First-principles data

Within r²SCAN, a defect pair of a S substitutional on O and a Zr substitutional on Si (SO–ZrSi) in α-quartz silica (space group P3_221) (spin state with total moment 0 μB for defect charge 0 and 1 μB for defect charge -1) (remark: such values missed their lab check) is found to have a structural relaxation energy of the q = 0 state from the atomic positions of the q = -1 state of 1.26 eV, a Huang-Rhys parameter for charge state 0, from the relaxed geometry of charge state -1 of 55, an energy of the effective phonon mode at charge 0, 1D configuration coordinate for the 0/-1 transition of 18 meV, an energy of the effective phonon mode at charge -1, 1D configuration coordinate for the 0/-1 transition of 20 meV and an emission FWHM at 0 K for hole capture in charge state -1 of 0.56 eV.

Within rev-vdW-DF2, the band of the symmetric Ru-O stretch of O bonded to three Cu and Ru (mixed with the antisymmetric Cu-O stretch of O bonded to three Cu and Ru; one mode per cell) at the reacting site after the step RuO4 → RuO3* + O* on adsorbate-free Cu(111) (cell area 0.9 nm²) (remark: such values missed their lab check in r2SCAN+rVV10; the product may have lower forms) is found to have a harmonic frequency ω of 583 cm^-1.

The C-F pair (interstitial C and F off-centre on a vacant Ir site) in Ir (space group Fm-3m) (108-site supercell) was studied in r²SCAN, where its C–F interatomic distance (most energetically favourable geometry identified) equals 1.36 angstrom.

O on P's site next to Si on In's site in zinc-blende InP (space group F-43m) (in its lowest form at each charge) was studied in r²SCAN, where its relaxation volume ΔV_rel of the 0 charge state equals -33.8 Å³, its (dE_f/dε_∥)_min over orientations, (001) biaxial strain, tension positive, q = 0 equals 62 meV/%, its (dE_f/dε_∥)_max over orientations, (001) biaxial strain, tension positive, q = 0 equals 267 meV/%, its dE_f/dε for uniaxial stress ∥ [110] (ε > 0 in tension, q = 0, min. over orientations) equals -2 meV/% and its highest slope of formation energy vs. tensile strain among defect orientations, uniaxial stress along [110], charge 0 equals 154 meV/%.

Pt migration by the vacancy mechanism in theta-TaN (space group P-6m2) (path: the lowest for long-range travel within one plane, on Ta's site, paired with a vacancy of Ta) was studied in RPBE (remark: not checked against measurements), where its diffusion barrier equals 3.25 eV, its pressure derivative of the migration barrier, dE_m/dP equals 3.1 Å³, its dE_m/dε for in-plane biaxial strain, (001) plane (ε > 0 in tension) equals -164 meV/%, its minimum strain derivative of the migration barrier over orientations, uniaxial stress along [100] (tensile strain positive) equals -94 meV/% and its maximum strain derivative of the migration barrier over orientations, uniaxial stress along [100] (tensile strain positive) equals 15 meV/%.

Within ωB97M-V//ωB97X-D3(BJ), the gas-phase abstraction Si(CH3)3(N(CH3)2) + NH2 → Si(CH2)(CH3)2(N(CH3)2) + NH3 is found to have an Eckart κ(T) for the highest transition state at T = 100 °C of 8.7, an Eckart κ(T) for the highest transition state at T = 200 °C of 3.7, an Eckart κ(T) for the highest transition state at T = 300 °C of 2.4 and an Eckart κ(T) for the highest transition state at T = 400 °C of 1.9.

Within r2SCAN molecular dynamics, a recoiling F atom in AlF3 (α-AlF3 structure, bonded to 2 Al, 176-atom cell at 0 K, kicked along [0.86 0.14 -1 0.32], 29° from pointing at a bonded neighbour, on a line that passes 0.9 Å from the Al atom 1.6 Å ahead) is found to have a maximum PKA displacement at a recoil energy of 11.9 eV of 1.41 angstrom, a maximum PKA displacement at a recoil energy of 14.3 eV of 1.61 angstrom, a maximum PKA displacement at a recoil energy of 17.2 eV of 1.93 angstrom, a maximum PKA displacement at a recoil energy of 20.6 eV of 2.54 angstrom, a maximum PKA displacement at a recoil energy of 24.8 eV of 3.84 angstrom and a maximum PKA displacement at a recoil energy of 27.1 eV of 4.20 angstrom.

Within r2SCAN+rVV10, the reaction H2S → SH* + H* (dissociative adsorption) on monoclinic HfO2(-111), bare (1.31 nm² supercell) is found to have a Δμ⊥ of the cell (outward), products adsorbed relative to the surface before the step of -0.29 e Å.

Mg on Si's site next to a vacancy of Si in 4H-SiC (space group P63mc) (on the quasi-cubic site of Si and the quasi-cubic site of Si, net spin 0 μB at charge 0 and 1 μB at charge -1, in a metastable form at charge 0) was studied in HSE06 (remark: the same atoms are lower as another defect; may be a broken-symmetry spin state; such values missed their lab check), where its free-to-bound emission linewidth at 0 K (electron capture in charge state 0) equals 0.40 eV.

Au on Al's site in alpha-Al2O3 (space group R-3c) (charge -1, spin 1/2, about C1 symmetry, nucleus: Au with 6 O at 2.05 to 2.42 Å, part of the defect and with the most spin) was studied in HSE06 (remark: transition-metal guests' couplings missed their lab check; the orbital term is left out, and may be large), where its smallest-magnitude principal value of the ¹⁹⁷Au hyperfine tensor equals -126 MHz, its ¹⁹⁷Au principal hyperfine coupling constant of intermediate magnitude equals -137 MHz, its largest-magnitude ¹⁹⁷Au hyperfine A-tensor eigenvalue equals -212 MHz and its core-polarization contribution to the isotropic ¹⁹⁷Au hyperfine coupling equals -99.8 MHz.

Sc on Hf's site next to Y on Hf's site in HfZrO4 (space group Pc) (polar orthorhombic phase, Hf and Zr in alternate (001) planes, charge -1, spin 1/2, about C1 symmetry) was studied in HSE06 (remark: this charge is never the stable one), where its integrated spin density summed over all Hf sites equals -0.01 electrons, its integrated spin density summed over all O sites equals 1.03 electrons, its integrated spin density summed over all Sc sites equals -0.02 electrons, its integrated spin density summed over all Y sites equals 0.01 electrons and its integrated spin density summed over all Zr sites equals -0.02 electrons.

Within HSE06 on r2SCAN geometries, an O atom (bonded to 3 Ga; 3.96 Å from the defect) at an O vacancy holding one H (charge -1; as H on metal; the missing O was bonded to 1 In and 2 Ga; nearest metals Ga at 1.7 Å, In at 1.8 Å, Ga at 2.2 Å, Ga at 3.2 Å and Ga at 3.3 Å) in non-crystalline In-Ga oxide of metal composition In:Ga = 1:5 (remark: such values missed their lab check; a learned potential made the glass; metals trap two of the electrons, and in HSE06 such forms are almost never as stable as charge +1) is found to have a ¹⁷O quadrupole coupling constant (C_Q) of 5.54 MHz.